First-principles data

When Cr₂FeS₄ (Fd3̄m) (+1% uniaxial strain along [001], other dimensions held) is calculated with PBEsol, the magnetic moment is 0.3 μB per atom. Experimentally, unstrained Cr2FeS4 (spinel, Fd-3m) has a saturation moment per atom of 0.214 μB. When ZnFe₈Zr₃ (R3m) (spins ferromagnetic) is calculated with r2SCAN, the magnetic moment is 1.2 μB per atom. We ran r2SCAN on H6VO3F3 (R3m) and found that its magnetic moment is 0.2 μB per atom. When D03 Fe₃Si is calculated with r2SCAN+SOC, the magnetic moment is 1.6 μB per atom. In the lab, it shows a saturation moment per atom of 1.27 μB (D0_3, 6.5 K, bulk, prepared at 800 C). When Gd₃S₂F₄ (I4/mmm) (+3% uniaxial strain along [001]) is calculated with PBEsol, the magnetic moment is 2.3 μB per atom. We ran PBEsol on MnTlF₃ (Pm3̄m) and found that its magnetic moment is 0.0 μB per atom. When RhNiKCl₆ (P312) is calculated with PBEsol, the magnetic moment is 0.2 μB per atom. We ran vdW-DF2 on Pd₄FeMn₃ (P2/m) (+1% biaxial strain in the (001) plane) and found that its magnetic moment is 2.0 μB per atom. We ran r2SCAN+D3(BJ) on RhO₂ (R3̄m) (on the lattice of CoO2) and found that its magnetic moment is 0.3 μB per atom. We ran r2SCAN+rVV10 on Fe2PtAl3 (P4/mmm) (+2% uniaxial strain along [100], other dimensions held) and found that its magnetic moment is 0.6 μB per atom. When CoIrRu (P3m1) (at 12 GPa) is calculated with LDA, the magnetic moment is 0.4 μB per atom. We ran optB88-vdW on Cr₂ScGe₂ (I4/mmm) and found that its magnetic moment is 0.0 μB per atom. When L12 Mn₃Ge (+1.6% biaxial strain in the (111) plane, other dimensions held) is calculated with r2SCAN, the magnetic moment is 2.4 μB per atom. Experimentally, unstrained Mn3Ge (D0_22, I4/mmm) has a saturation moment per atom of 0.23 μB (298 K, composition Mn3.4Ge). When GdCdAsO (P4/nmm) (-1.6% biaxial strain in the (001) plane) is calculated with PBEsol, the magnetic moment is 1.8 μB per atom. When InFe₃ (P6₃/mmc) (spins 120° order) is calculated with rev-vdW-DF2, the magnetic moment is 0.0 μB per atom. When Fe₂P₂O₇ (C2/m) (+0.5% uniaxial strain along [010]) is calculated with LDA, the magnetic moment is 0.7 μB per atom. We ran r2SCAN on Pd₄ZrV₂Ge₂Si₂ (Immm) and found that its magnetic moment is 0.4 μB per atom. We ran AM05 on Al₂Fe₃Ti (P4/mmm) (-3.6% biaxial strain in the (001) plane) and found that its magnetic moment is 0.2 μB per atom. We ran r2SCAN on ordered Mg₀.₅Hg₀.₅MnS₀.₅Te₁.₅ (Pm) (remark: not the ground state) and found that its magnetic moment is 1.2 μB per atom. When Bi₂Mn₂Ca (P3̄m1) is calculated with LDA (remark: not the ground state), the magnetic moment is 1.5 μB per atom. We ran HSE06+D3(BJ) on SnCuO₂ (C2/m) and found that its magnetic moment is 0.0 μB per atom. We ran rev-vdW-DF2 on CrGe₂F₆ (P1̄) and found that its magnetic moment is 0.4 μB per atom. When GaFe₂AgTe₄ (Aem2) is calculated with PBEsol (remark: not the ground state), the magnetic moment is 0.8 μB per atom. When SrCo3 (R-3m) is calculated with PBEsol+SOC, the magnetic moment is 1.0 μB per atom.